Li2RhAl intermetallic (space group F-43m) | rSCAN | N(E) within ~0.2 eV of E_F 0.316 states/eV per atom | average Fermi velocity 8.156 10⁵ m/s
WMoIrPt (space group Pmm2) | PBEsol | E_form -0.34 eV atom⁻¹